Computed values

According to HSE06, Sc/V co-doped tetragonal HfO2 (P42/nmc) with 3.12% Sc and 3.12% V on the cation sites (cell and ions relaxed to zero stress, single Hf30ScVO64 SQS cell) (remark: not checked against measurements; the tetragonal cell is distorted, and is tetragonal only on average; the cell is held, and may deform if free) has a mean optical permittivity of 4.44.

At the HSE06 level, tetragonal (P42/nmc) Hf0.25Zr0.75O2 with Si on 6.25% of the cation sites (stress-free, one quasi-random Zr23Hf7Si2O64 cell) (remark: not checked against measurements; the tetragonal cell is distorted, and is tetragonal only on average) shows a mean optical permittivity of 4.56.

At the HSE06 level, Al-doped m-Hf0.25Zr0.75O2 (P21/c), 6.25 cat% Al, with 1.56% compensating O vacancies (cell and ions relaxed to zero stress, single Zr23Hf7Al2O63 SQS cell) (remark: not checked against measurements) shows a mean optical permittivity of 4.35.

At the LDA level, cation–anion co-doped tetragonal HfO2 (P42/nmc) with Gd on 12.5% of cation sites and F on 6.25% of anion sites (cell and ions relaxed to zero stress, single Hf28Gd4O60F4 SQS cell) (remark: not checked against measurements; the tetragonal cell is distorted, and is tetragonal only on average) shows a mean optical permittivity of 4.97.